4H-silicon carbide (P6₃mc, #186), oxygen–scandium complex (O_C–Sc_Si), 4H polytype, charge 0, spin 1/2, on the hexagonal site of C and the quasi-cubic site of Si, about C1 symmetry, nucleus: C with 4 Si at 1.86 to 1.89 Å, 1.86 Å from the atom with the most spin, the higher in isotropic coupling's size of 2 such
functional: HSE06
A_iso(¹³C): 23.5 MHz
anisotropic ¹³C HFC A_aniso (A∥ = A_iso + 2A_aniso): 5.36 MHz
Voronoi atomic spin population ρ: 0.058 electrons
s-projected spin magnetization within the atom's PAW sphere: 0.004 electrons
local p-channel spin population (PAW-sphere projection): 0.022 electrons

interstitial C close to the interface of a nitrided SiO₂ layer on 4H-SiC(112̄0), depth 0.9 Å in 4H-SiC (interface 2), coordination 1C+2Si for q = +2, 4Si for q = -2
functional: HSE06
remark: one site in one model; a metastable level; the defect moves or rebonds away from this site; not converged with the cell's size; this method missed its lab check
-1/-2 trap level above the valence band edge of amorphous SiO₂: 4.56 eV
E_c − E(-1/-2), amorphous SiO₂: 2.92 eV

AlN(101̄0) (clean surface), N atom (bonded to N and O) of intact adsorbed N2O, 1.08 nm⁻² coverage
functional: r2SCAN ΔSCF on r2SCAN+rVV10 geometries
remark: not checked against measurements; less sure, as electrons probably drifted into a level that the hole pulls down
core-level N 1s binding-energy shift (relative to N bonded to N and O in gaseous N2O): -7.06 eV
final-state (screening) part of the N 1s shift (relative to N bonded to N and O in gaseous N2O): -3.23 eV

Ir(111) with no preadsorbed species, band of the symmetric C-H stretch of CH3 bonded to Si (3 modes per cell) at the reacting site after the step SiHMe3 → SiMe3* + H*, computational cell 1.0 nm² in area
functional: rev-vdW-DF2
remark: the product may have lower forms
avg. bond length (stretching bonds): 1.105 Å